Calculated properties

bilayer with MoO3 on top of PbI2 / r2SCAN+rVV10 (remark: unreliable, as it has next to no gap) / areal binding energy: 6.92 meV Å⁻² / separation between the two sheets: 3.18 angstrom / interfacial dipole step ΔV: 0.449 eV
KCl (110) on top of RbLaSe2 (10-14) / r2SCAN+rVV10 / work of interfacial separation: 0.365 J/m^2 / minimum distance across the interface d_min: 3.00 angstrom / interface dipole barrier: -0.247 eV
KF (100)/K2PaF7 (11-1) / r2SCAN+rVV10 with HSE06 band edges / VBO (film − the substrate): 0.838 eV / CBO (film − the substrate): 3.32 eV
TiB2 (0001) on top of AlN (0001)A / r2SCAN+rVV10 (remark: this method failed a lab check: work of separation) / work of interfacial separation: 4.62 J/m^2